Si3As4 in #215; r2SCAN meta-GGA; density 4.22 g/cm³; formation energy with respect to competing phases 68 meV per atom; cohesive energy per atom 3.69 eV atom⁻¹
CaFeO3 in #167; r²SCAN+U; density 4.46 g/cm³; formation energy with respect to competing phases 9 meV per atom; density of states at the Fermi level 0.11 per eV per atom
LiScO2 in I41/amd; r2SCAN meta-GGA; density 3.44 g/cm³; cohesive energy per atom 6.07 eV atom⁻¹
Mn2Fe2PdZn in #129; r2SCAN meta-GGA; density 8.03 g/cm³; formation energy with respect to competing phases 47 meV per atom; cohesive energy per atom 3.73 eV atom⁻¹; density of states at the Fermi level 0.54 per eV per atom
GdZn2In in Pmma; r2SCAN meta-GGA; density 8.16 g/cm³; formation energy with respect to competing phases 70 meV per atom; cohesive energy per atom 2.73 eV atom⁻¹; density of states at the Fermi level 0.36 per eV per atom
CrSbO4 in I41md; r²SCAN+U+rVV10; density 6.12 g/cm³; formation energy with respect to competing phases -118 meV per atom
RaCeO3 in #167; r2SCAN meta-GGA; density 7.75 g/cm³; cohesive energy per atom 6.16 eV atom⁻¹
ZrTaRu2 in Fm-3m; r2SCAN meta-GGA; density 11.98 g/cm³; formation energy with respect to competing phases 57 meV per atom; cohesive energy per atom 7.08 eV atom⁻¹; density of states at the Fermi level 0.74 per eV per atom
Li2MgTa2O7 in #8; r2SCAN meta-GGA; density 6.43 g/cm³; formation energy with respect to competing phases 49 meV per atom; cohesive energy per atom 6.29 eV atom⁻¹
LiLuPb in P-62m; r2SCAN meta-GGA; density 9.37 g/cm³; formation energy with respect to competing phases -70 meV per atom; cohesive energy per atom 3.48 eV atom⁻¹; density of states at the Fermi level 0.10 per eV per atom
GdPaO4 in #141; DFT (PBE); density 9.40 g/cm³; formation energy with respect to competing phases -141 meV per atom; cohesive energy per atom 7.52 eV atom⁻¹
BaMg2Sb2 in P-3m1; r²SCAN+rVV10; density 4.44 g/cm³; formation energy with respect to competing phases -112 meV per atom; cohesive energy per atom 3.25 eV atom⁻¹ [experimental value: density = 4.47 g/cm³ (Al2CaSi2 type, X-ray density)]